Computed values

When the band of the N-C stretch of CH2 bonded to C and N (mixed with the N-C stretch of CH3 bonded to N; one mode per cell) at the reacting site before the step O-H* + (O)2Hf(NEtMe)2* → (O)3Hf(NEtMe)* + HNEtMe (earlier: Hf(NEtMe)4 binds at O-H and loses NEtMe as HNEtMe, then the grafted group loses NEtMe as HNEtMe to another O-H) on amorphous SiO2 with 4.1 OH/nm² (1.5 nm² cell) is calculated with DFT (PBEsol) (remark: one small patch, and a learned potential made the glass), the average length of the bonds undergoing the stretching vibration is 1.460 angstrom.
When the band of the N-H stretch of hydrogen-bonded NH2 bonded to Hf and Si (the higher in wavenumber of 2 such; one mode per cell) at the reacting site after the step N-HfCl(NH2)2* + NH3 → N-Hf(NH2)3* + HCl (earlier: HfCl4 binds at N-H and loses Cl as HCl, then NH3 replaces the grafted group's Cl with NH2, releasing HCl (twice)) on β-Si3N4(0001) with 6.0 NH2 and 6.0 NH per nm² (1.5 nm² cell) is calculated with rev-vdW-DF2 (remark: the product may have lower forms), the average length of the bonds undergoing the stretching vibration is 1.033 angstrom.
When the band of the O-H stretch of OH bonded to Ga and In (mixed with the O-H stretch of OH bonded to two Zn; one mode per cell) at the reacting site after the step O-H* + O-SiH3* → (O)2SiH2* + H2 (earlier: SiH3(NiPr2) binds at O-H and loses NiPr2 as HNiPr2) on amorphous InGaZnO4 with 6.9 OH/nm² (1.2 nm² cell) is calculated with rev-vdW-DF2 (remark: one small patch, and a learned potential made the glass; the product may have lower forms), the average length of the bonds undergoing the stretching vibration is 0.976 angstrom.
We ran rev-vdW-DF2 on the band of the Hf-N stretch of NH bonded to three Hf (mixed with the antisymmetric Hf-O stretch of O bonded to three Hf; skeletal bend at Hf bonded to N and five O; the lower in wavenumber of 2 such; one mode per cell) at the reacting site after the step N-H* + HfCl4 → N-HfCl3* + HCl on aminated monoclinic HfO2(001), with 3.8 bridging NH2 and 3.8 bridging OH per nm² (1.1 nm² cell) (remark: the product may have lower forms) and found that its average length of the bonds undergoing the stretching vibration is 2.075 angstrom.
We ran DFT (PBEsol) on the band of the symmetric Mo-C stretch of CH3 bonded to three Mo (one mode per cell) at the reacting site after the step Pt(MeCp)Me3 → Pt(MeCp)Me2* + Me* on adsorbate-free Mo(110) (1.1 nm² cell) (remark: other bonds also changed, which the equation doesn't show; the product may have lower forms) and found that its average length of the bonds undergoing the stretching vibration is 2.336 angstrom.
When the band of the symmetric C-H stretch of CH3 bonded to Si (one mode per cell) at the reacting site after the step SiH3CH3(g) → SiH3* + CH3* (at the two atoms of one dimer (bare Si and bare Si)) on otherwise H-terminated Si(001)-2×1 (2.4 nm² cell) is calculated with DFT (PBEsol) (remark: the product may have lower forms), the average length of the bonds undergoing the stretching vibration is 1.102 angstrom.
When the band of the symmetric N-C stretch of CH3 bonded to N (4 modes per cell) at the reacting site after the step Ti(NMe2)4 → Ti(NMe2)3* + NMe2* on Ru(0001) with 0.25 ML of O in hcp hollows, (2×2) (1.0 nm² cell) is calculated with DFT (PBEsol) (remark: the product may have lower forms), the average length of the bonds undergoing the stretching vibration is 1.451 angstrom.